Computed values

[transition-state theory with Eckart tunneling on PW6B95-D3(BJ)//ωB97X-D3(BJ)] formation of RhHBrCl(CO)2 from RhCl(CO)2 and HBr by gas-phase oxidative addition (remark: the same calculation in ωB97M-V missed its lab check on rates; overstated, as the saddle lies below the reactants; may be far slower at low pressure): log10 of the rate constant in cm³ molecule⁻¹ s⁻¹ (100 °C, high-pressure limit) = -9.8, log10 of the rate constant in cm³ molecule⁻¹ s⁻¹ (200 °C, high-pressure limit) = -10.3, log10 of the rate constant in cm³ molecule⁻¹ s⁻¹ (300 °C, high-pressure limit) = -10.7, log10 of the rate constant in cm³ molecule⁻¹ s⁻¹ (400 °C, high-pressure limit) = -11.1
[transition-state theory with Eckart tunneling on PBE0-D3(BJ)//ωB97X-D3(BJ)] homogeneous gas-phase protolytic reaction between WOCl4 and HBr producing WOBrCl3 and HCl (remark: the same calculation in ωB97M-V missed its lab check on rates): log10 of the rate constant in cm³ molecule⁻¹ s⁻¹ (100 °C, high-pressure limit) = -18.1, log10 of the rate constant in cm³ molecule⁻¹ s⁻¹ (200 °C, high-pressure limit) = -17.1, log10 of the rate constant in cm³ molecule⁻¹ s⁻¹ (300 °C, high-pressure limit) = -16.4, log10 of the rate constant in cm³ molecule⁻¹ s⁻¹ (400 °C, high-pressure limit) = -15.9
[transition-state theory with Eckart tunneling on PBE0-D3(BJ)//ωB97X-D3(BJ)] gas-phase reaction Si(CH3)3(NHSi(CH3)3) + Si(NH2)(OSiH3)3 → Si(CH3)3(NH2) + Si(CH3)3(NHSi(OSiH3)3), second reactant: a molecular model of an amino group on oxide; surface modeled: silicon oxynitride (remark: not checked against measurements): log10 of the rate constant in cm³ molecule⁻¹ s⁻¹ (100 °C, high-pressure limit) = -33.2, log10 of the rate constant in cm³ molecule⁻¹ s⁻¹ (200 °C, high-pressure limit) = -30.4, log10 of the rate constant in cm³ molecule⁻¹ s⁻¹ (300 °C, high-pressure limit) = -28.6, log10 of the rate constant in cm³ molecule⁻¹ s⁻¹ (400 °C, high-pressure limit) = -27.3
[transition-state theory with Eckart tunneling on r2SCAN-D4//ωB97X-D3(BJ)] gas-phase abstraction Sc(Me-amd)Cp2 + CH3 → Sc(CH3NC(CH3)NCH2)Cp2 + CH4, Me-amd: N,N'-dimethylacetamidinate (remark: not checked against measurements): log10 of the rate constant in cm³ molecule⁻¹ s⁻¹ (100 °C, high-pressure limit) = -15.4, log10 of the rate constant in cm³ molecule⁻¹ s⁻¹ (200 °C, high-pressure limit) = -15.2, log10 of the rate constant in cm³ molecule⁻¹ s⁻¹ (300 °C, high-pressure limit) = -14.9, log10 of the rate constant in cm³ molecule⁻¹ s⁻¹ (400 °C, high-pressure limit) = -14.7
[transition-state theory with Eckart tunneling on PBE0-D3(BJ)//ωB97X-D3(BJ)] homogeneous gas-phase protolytic reaction between RuCl4 and HCOOH producing Ru(HCOO)Cl3 and HCl (remark: the same calculation in ωB97M-V missed its lab check on rates; a ground state's spin is unsure; needs a change of spin, so may be far slower; another path, which needs no crossing of spins, may set the rate): log10 of the rate constant in cm³ molecule⁻¹ s⁻¹ (100 °C, triplet path, high-pressure limit) = -16.5, log10 of the rate constant in cm³ molecule⁻¹ s⁻¹ (200 °C, triplet path, high-pressure limit) = -15.9, log10 of the rate constant in cm³ molecule⁻¹ s⁻¹ (300 °C, triplet path, high-pressure limit) = -15.4, log10 of the rate constant in cm³ molecule⁻¹ s⁻¹ (400 °C, triplet path, high-pressure limit) = -15.0
[transition-state theory with Eckart tunneling on PBE0-D3(BJ)//ωB97X-D3(BJ)] the gas-phase reaction MoH2Cp2 + SiF(OH)(OSiH3)2 → MoH(OSiF(OSiH3)2)Cp2 + H2, second reactant: a molecular model of a silanol beside a fluoride; surface modeled: silica (remark: not checked against measurements): log10 of the rate constant in cm³ molecule⁻¹ s⁻¹ (100 °C, high-pressure limit) = -37.1, log10 of the rate constant in cm³ molecule⁻¹ s⁻¹ (200 °C, high-pressure limit) = -32.7, log10 of the rate constant in cm³ molecule⁻¹ s⁻¹ (300 °C, high-pressure limit) = -29.8, log10 of the rate constant in cm³ molecule⁻¹ s⁻¹ (400 °C, high-pressure limit) = -27.7
[transition-state theory with Eckart tunneling on ωB97M-V//ωB97X-D3(BJ)] the gas-phase abstraction Cu(dmap)2 + OH → Cu(CH3N(CH3)CHCH(CH3)O)(dmap) + H2O, dmap: 1-dimethylamino-2-propoxide (remark: not checked against measurements; spin-contaminated; overstated, as the saddle lies below the reactants): log10 of the rate constant in cm³ molecule⁻¹ s⁻¹ (100 °C, high-pressure limit) = -13.3, log10 of the rate constant in cm³ molecule⁻¹ s⁻¹ (200 °C, high-pressure limit) = -13.4, log10 of the rate constant in cm³ molecule⁻¹ s⁻¹ (300 °C, high-pressure limit) = -13.5, log10 of the rate constant in cm³ molecule⁻¹ s⁻¹ (400 °C, high-pressure limit) = -13.4
[transition-state theory with Eckart tunneling on ωB97M-V//ωB97X-D3(BJ)] gas-phase ligand exchange between SiH2F2 and AlH3 to form SiH3F and AlH2F (remark: not checked against measurements; overstated, as the saddle lies below the reactants): log10 of the rate constant in cm³ molecule⁻¹ s⁻¹ (100 °C, high-pressure limit) = -12.5, log10 of the rate constant in cm³ molecule⁻¹ s⁻¹ (200 °C, high-pressure limit) = -12.6, log10 of the rate constant in cm³ molecule⁻¹ s⁻¹ (300 °C, high-pressure limit) = -12.7, log10 of the rate constant in cm³ molecule⁻¹ s⁻¹ (400 °C, high-pressure limit) = -12.7
[transition-state theory with Eckart tunneling on r2SCAN-D4//ωB97X-D3(BJ)] gas-phase ligand exchange between NbI5 and SiH(CH3)3 to form NbHI4 and SiI(CH3)3 (remark: not checked against measurements): log10 of the rate constant in cm³ molecule⁻¹ s⁻¹ (100 °C, high-pressure limit) = -22.1, log10 of the rate constant in cm³ molecule⁻¹ s⁻¹ (200 °C, high-pressure limit) = -20.8, log10 of the rate constant in cm³ molecule⁻¹ s⁻¹ (300 °C, high-pressure limit) = -19.9, log10 of the rate constant in cm³ molecule⁻¹ s⁻¹ (400 °C, high-pressure limit) = -19.2
[transition-state theory with Eckart tunneling on ωB97M-V//ωB97X-D3(BJ)] gas-phase abstraction dicarbonyl(ethylcyclopentadienyl)rhodium + NH2 → Rh(cyclo[C(CHCH3)CHCHCHCH])(CO)2 + NH3 (remark: not checked against measurements): log10 of the rate constant in cm³ molecule⁻¹ s⁻¹ (100 °C, high-pressure limit) = -15.8, log10 of the rate constant in cm³ molecule⁻¹ s⁻¹ (200 °C, high-pressure limit) = -15.3, log10 of the rate constant in cm³ molecule⁻¹ s⁻¹ (300 °C, high-pressure limit) = -14.9, log10 of the rate constant in cm³ molecule⁻¹ s⁻¹ (400 °C, high-pressure limit) = -14.5
[transition-state theory with Eckart tunneling on CCSD(T)//ωB97X-D3(BJ)] insertion reaction Sn(CH3)4 + SiCl2 → Sn(SiCl2CH3)(CH3)3 in the gas phase (remark: the same calculation in ωB97M-V missed its lab check on rates; may be far slower at low pressure; its basis overbinds saddles with such heavy atoms, so the barrier is probably too low): log10 of the rate constant in cm³ molecule⁻¹ s⁻¹ (100 °C, high-pressure limit) = -22.3, log10 of the rate constant in cm³ molecule⁻¹ s⁻¹ (200 °C, high-pressure limit) = -20.7, log10 of the rate constant in cm³ molecule⁻¹ s⁻¹ (300 °C, high-pressure limit) = -19.6, log10 of the rate constant in cm³ molecule⁻¹ s⁻¹ (400 °C, high-pressure limit) = -18.8
[transition-state theory with Eckart tunneling on r2SCAN-D4//ωB97X-D3(BJ)] gas-phase reaction Al(N(CH3)2)3 + O → Al(CH3NCH2)(N(CH3)2)2 + OH (remark: in ωB97M-V at 300 °C it's limited by collisions, so only an upper bound; overstated, as the saddle lies below the reactants; the pair may be trapped as a complex): log10 of the rate constant in cm³ molecule⁻¹ s⁻¹ (100 °C, high-pressure limit) = -9.2, log10 of the rate constant in cm³ molecule⁻¹ s⁻¹ (200 °C, high-pressure limit) = -9.2, log10 of the rate constant in cm³ molecule⁻¹ s⁻¹ (300 °C, high-pressure limit) = -9.1, log10 of the rate constant in cm³ molecule⁻¹ s⁻¹ (400 °C, high-pressure limit) = -9.1